DFT results

gas-phase dissociation BuPO3H2⁺ (rearranged) → CH3CH2CH2CH2PO2OH⁺ (rearranged) + H, parent molecule: butylphosphonic acid by ωB97M-V//ωB97X-D3(BJ) (remark: not checked against measurements) -> dissociation energy at 0 K 3.66 eV
Cu interstitial in a-InGaZnO4, energetically preferred site of each cell, arithmetic mean over cells by r²SCAN+rVV10 on r²SCAN geometries (remark: not checked against measurements; a learned potential made the glass) -> transition level above valence band (+2/+1) 1.07 eV
bare Mo(110) against β-Si3N4(0001) with OH and NH densities of 6.0 and 6.0 nm⁻², initial uptake of tetrakis(dimethylamido)molybdenum with no inhibitor, at 10 Pa precursor by transition-state theory on r²SCAN+rVV10 (no better than guessing on published processes) (remark: this method missed its lab check on sticking probabilities; first steps on ideal surfaces, not a film's selectivity; the slab has a lower form; this approach missed its lab check on selectivity; uptake on Mo(110) may be too high; uptake on hydroxylated Si3N4 is rough) -> log10 of the uptake rate on Mo(110) over that on hydroxylated Si3N4 (150 °C) 4.1, log10 of the uptake rate on Mo(110) over that on hydroxylated Si3N4 (250 °C) 4.8, log10 of the uptake rate on Mo(110) over that on hydroxylated Si3N4 (350 °C) 5.3
ZrO2:Mg (3.12 cat%) in the monoclinic P21/c phase with compensating V_O on 1.56% of sites, +1% biaxial strain relative to the polar phase's (001) plane, lowest-energy orientation for this phase, one Zr31MgO63 SQS cell by HSE06 on r²SCAN+rVV10 geometries (remark: not checked against measurements) -> highest filled level relative to the polar Pca21 film's (aligned at the anions) -0.07 eV, lowest empty level relative to the polar Pca21 film's (aligned at the anions) -0.07 eV
monoclinic HfO2, Re atom occupying a Hf lattice site, μ_tot(q = -2) = 3 μB, μ_tot(q = -3) = 2 μB, q = -3 in a metastable atomic configuration by HISS + one-dimensional multiphonon theory with HSE06 coupling (remark: one charge is never the lowest (negative U); the spin is unsure; depends on where the coupling is taken; such values missed their lab check badly, and real capture can be far faster) -> direct multiphonon capture cross-section at 300 K (electron capture at charge -2) 6.4e-22 cm²
amorphous In-Ga-Zn oxide (In:Ga:Zn = 2:1:1), O atom (bonded to 1 In, 1 Ga and 2 Zn; 2.47 Å from the defect) at an O vacancy (charge 0; the missing O was bonded to 1 In, 1 Ga and 1 Zn; nearest metals Ga at 1.5 Å, In at 1.7 Å, Zn at 2.0 Å, Ga at 3.1 Å and Zn at 3.5 Å) by r2SCAN (remark: not checked against measurements; a learned potential made the glass; with the core hole its sign may differ) -> initial-state O 1s binding-energy shift (relative to its element's mean in the defect-free film) 0.26 eV, initial-state O 1s binding-energy shift (relative to the same atom without the defect) 0.09 eV
bare ruthenium(0001), reaction HfCp(NMe2)3 → Hf(C5H5)(NMe2)2* + NMe2* (HfCp(NMe2)3 = (cyclopentadienyl)tris(dimethylamido)hafnium) at a full inhibitor layer of thiophene (bound by thiophene → C4H4S*; 2.5 per nm²), simulation cell cross-section 1.57 nm² by r²SCAN+rVV10 -> Bader charge of the reacting Ru atom at the transition state 0.22 e, Bader charge of the reacting Hf atom at the transition state 2.26 e, Bader charge of the reacting N atom at the transition state -1.07 e
reaction Ir(acac)* + O* → Ir(CH3C(O)CC(CH3)O)* + OH* on Ir(211), acac: acetylacetonate by RPBE//rev-vdW-DF2 (remark: this method puts whole depositions too far uphill) -> reaction energy (each species adsorbed separately) 0.23 eV
CoSi2 [Fm-3m], CaF2-type, uniaxial tensile stress along [111] superimposed on a fixed hydrostatic pressure of 4 GPa, other stresses relaxed, stress and strain measured from the pressurized state by r2SCAN -> transverse strain (perpendicular to the load and to [1-10], at 1% tensile strain) -0.3 %, transverse strain (perpendicular to the load and to [1-10], at 2.5% tensile strain) -0.7 %, transverse strain (perpendicular to the load and to [1-10], at 5% tensile strain) -1.5 %, transverse strain (perpendicular to the load and to [1-10], at 7.5% tensile strain) -2.3 %, transverse strain (perpendicular to the load and to [1-10], at 8.8% tensile strain) -2.7 %
short-circuited metal-ferroelectric-metal capacitor with (001)-oriented Pca21 ZrO2 and RhAl(110) electrodes, thickness 8 cation planes, CsCl-structured RhAl strained in plane to the ferroelectric, atomically sharp interfaces, monodomain, polarization with respect to the cubic fluorite phase by r²SCAN+rVV10 (remark: not checked against measurements) -> out-of-plane electric field in the film (negative if it opposes the polarization) 1.4 MV/cm
HfZrO4 [Pc], vacancy of Hf next to a vacancy of O, polar orthorhombic phase, Hf and Zr in alternate (001) planes, charge -1, spin 1/2, on the O site with 2 Hf and 1 Zr at a mean 2.11 Å, about C1 symmetry, nucleus: Hf with 7 O at 2.06 to 2.25 Å, 3.82 Å from the atom with the most spin by HSE06 (remark: this charge is never the stable one) -> net spin on the atom (in its Voronoi cell) 0.003 electrons, net d spin on the atom (in its PAW sphere) 0.002 electrons
interstitial molecular N2 in amorphous indium gallium oxide (In:Ga = 1:5), relative to N2 gas with EF at the conduction band minimum, for a void-adjacent site whose q = 0 configuration is molecular N2 with neither N metal-bound by DD-PBE0 (remark: a learned potential made the glass; not checked against measurements; without dispersion; one site in one model) -> formation energy (charge 0) 1.37 eV
reaction WF4Cl(g) → WF3Cl(g) + F(g) by CCSD(T)//ωB97X-D3(BJ) (remark: not checked against measurements; a ground state's spin is unsure) -> bond dissociation energy at 0 K 4.75 eV
Zr(OH)3(g) dissociating to Zr(OH)2(g) and OH(g) by ωB97M-V//ωB97X-D3(BJ) (remark: not checked against measurements; a ground state's spin is unsure) -> bond dissociation energy at 0 K 5.75 eV
3-hexyne adsorbed on bare Cu2O(111), 0.81 intact molecules per nm² by r²SCAN+rVV10 (remark: the surface is metastable, as it has a lower form; a bond of the surface opens) -> shortest bond from adsorbate C to surface Cu 1.90 Å, shortest bond from adsorbate C to surface O 1.38 Å, largest change in C-C bond length on adsorption 0.188 Å
MoO2I2* + B* -> MoO2I* + BI* on Mo (321) by harmonic transition-state theory on r²SCAN+rVV10//rev-vdW-DF2 (remark: the same calculation in rev-vdW-DF2 missed its lab check on barriers; only an estimate, as no saddle converged) -> log10 of the forward rate constant in s⁻¹ (200 °C, per site at unit coverages) -2.6, log10 of the forward rate constant in s⁻¹ (300 °C, per site at unit coverages) 0.2, log10 of the forward rate constant in s⁻¹ (400 °C, per site at unit coverages) 2.2
dehydrated amorphous SiO2 with strained, exposed Si sites and 1.4 free OH/nm², F atom (in C4F6; bonded to C; F-C 1.31 Å; one of 2 alike) of reacted hexafluorobutadiene (inserted into a surface Si-O bond), surface concentration Γ = 0.69 nm⁻² by HSE06 ΔSCF on r²SCAN+rVV10 geometries (remark: not checked against measurements; one small patch, and a learned potential made the glass; the surface is metastable, as it has a lower form; other products may be lower) -> core-level F 1s binding-energy shift (relative to F bonded to C in gaseous C4F6, 1.31 Å from its heavy neighbour) -0.63 eV
the reaction TaI5(g) + 14 AlH(CH3)2(g) → Al3Ta(s) + 15/2 Al(CH3)3(g) + 2 Al(CH3)2I(g) + 3/2 Al(CH3)I2(g) + 7 H2(g) by optB88-vdW//rev-vdW-DF2 (remark: this method missed its lab check, putting depositions too far uphill) -> electronic reaction energy -8.59 eV, reaction free energy with each gas at 1 bar (200 °C) -8.84 eV, reaction free energy with each gas at 1 bar (300 °C) -8.96 eV, reaction free energy with each gas at 1 bar (400 °C) -9.07 eV
interstitial F in amorphous InGaZnO4 (cooling rate of 3 × 10¹² K/s), at a site where it rests at charge -1 as a fluoride ion, with F bonded to Zn at 2.05 Å, Zn at 2.20 Å, In at 2.31 Å, In at 2.51 Å, Fermi level at the conduction band minimum, against ½F2 by DD-PBE0 (remark: a learned potential made the glass; not checked against measurements; one site in one model; includes a lasting rearrangement of the glass) -> formation energy (charge -1) -3.40 eV
reaction MoCl3(g) + e⁻ → MoCl2(g) + Cl⁻(g) by CCSD(T)//ωB97X-D3(BJ) (remark: not checked against measurements) -> thermochemical threshold energy at 0 K 0.41 eV
H-terminated Si(001)-(2×1), reaction Si2H6(g) + H* → Si2H5* + H2(g) (exchange with a surface group; the molecule's Si atom gives one of its own H atoms to the leaving group, and takes the surface's) at a surface Ge atom next to Si, periodic surface cell, 2.36 nm² by transition-state theory on ωB97M-V//r²SCAN+rVV10 (remark: not checked against measurements) -> log10 of the rate constant of crossing the barrier in s⁻¹ (from the adsorbed state, 800 °C) 3.3, log10 of the rate constant of crossing the barrier in s⁻¹ (from the adsorbed state, 1000 °C) 5.0
wurtzite ZnS, 180° domain wall, (10-10) wall plane, IDB* zigzag inversion domain boundary, +2% biaxial strain perpendicular to the c axis by HSE06 on r²SCAN+rVV10 geometries (remark: not checked against measurements) -> wall energy 115.5 mJ/m², barrier for the whole wall to move one step 207.0 mJ/m²
α-AlF3(01-12), five-coordinated site, ligand transfer F* + SiCl2(CH3)2 → Cl* + SiFCl(CH3)2, which hands Cl to a top Al atom (originally bonded to 5 F), 1.92 nm^2 surface supercell by r²SCAN+rVV10 (remark: not checked against measurements; the ligand ends on another atom) -> reaction energy (from the separated reactants to the separated products) -0.12 eV, desorption energy of the gaseous product 1.08 eV
Ta [Im-3m], free-standing 1.15 nm thick (111) film, 12 atomic layers, 300 K, current along [10-1] by PBEsol + non-self-consistent spin-orbit coupling on rescaled r²SCAN geometries (remark: not checked against measurements; functionals differ widely on its moments) -> ballistic conductance per width 8.14 G₀/nm, ballistic conductance per cross-sectional area 0.555 ×10¹⁵ S/m², ratio to the bulk's ballistic conductance per area 0.307, ratio to the bulk's conductivity (at the same constant relaxation time) 0.0946
W [Im-3m], substitutional Ga by PBEsol + defect scattering theory (remark: spin-orbit coupling would change it) -> residual resistivity in the dilute limit 7.67 μΩ cm per at.%
bare Cu(111), reaction C4H10N* → C4H9N + H* at a full inhibitor layer of butylamine (bound by BuNH2 → C4H10N* + ½ H2; 6.1 per nm²), 1.48 nm² cell by transition-state theory on r²SCAN+rVV10 (remark: this method missed its lab check on layers' densities and losses) -> log10 of the rate constant of desorption of the gaseous product in s⁻¹ (250 °C) 10.2
CH2CHCHC(ads) → CHCHCHC(ads) + H(ads) on TiSi(210) (Si termination, b < c < a setting) by optB88-vdW//rev-vdW-DF2 (remark: the same calculation in rev-vdW-DF2 missed its lab check) -> activation barrier from the adsorbed reactant 0.85 eV
Al [Fm-3m], cleavage fracture on (310) planes by r2SCAN (remark: this method missed its lab check; leaves out plastic flow and lattice trapping) -> Griffith mode-I fracture toughness (lowest over the crack front's directions) 0.53 MPa m^0.5, Griffith mode-I fracture toughness (highest over the crack front's directions) 0.54 MPa m^0.5
the second transition state in the aqueous cleavage of the Si-Cl bond of Si(OSiH3)(OH)2-Cl (a cluster model of SiO2 with leftover Cl) by water (helped by HF), 3 further explicit waters, etchant at 1 mol/L, associative path; at this point: Si-Cl breaks and H transfer by ωB97M-V/SMD//B3LYP-D4 -> Si-Cl Wiberg bond order (bond to the leaving group) 0.33, intrinsic atomic orbital charge on the central Si 1.85 e, intrinsic atomic orbital charge on the leaving Cl -0.69 e
glassy phosphosilicate network of composition Si32P4O74 with 0.125 P atoms per Si, reaction Si-O + HCl → Si-Cl + H-O of one molecule with one Si-O bond, one typical bond, r = 1.63 Å, θ(Si–O–Si) = 156°, nearest neighbors of attacked Si: 4 O, of leaving O: 2 Si by r²SCAN+rVV10 (remark: barely checked against measurements; the glass is a bond-switching model; probably about 0.2 eV too low, to judge by coupled cluster on molecules; the highest of 3 saddles; a higher saddle may lie on the way) -> transition-state energy (relative to the free gas and the empty glass) 1.79 eV, activation barrier (from the molecule's lowest state beside the bond) 2.26 eV
Cu_3 on clean GaN(10-10), best structure from the search, no reaction with the substrate by r²SCAN+rVV10 (remark: this method missed its lab check) -> binding energy per atom against isolated adatoms (positive if bound) 0.56 eV, energy to detach one atom as an isolated adatom 0.99 eV, energy per atom relative to the bulk metal 1.04 eV, binding energy per atom against free atoms (positive if bound) 3.10 eV
In in place of one Si atom 0.5 Å below the Si-terminated tetragonal WSi2(112) surface by BEEF-vdW on rescaled rev-vdW-DF2 geometries (remark: the same calculation in rev-vdW-DF2 missed its lab check on pure metals) -> substitution energy (In taken from gaseous InH3 minus 3/2 H2, Si returned to solid Si) -1.67 eV, segregation energy (from the like site 4.4 Å deep, negative if this site is favored) -2.25 eV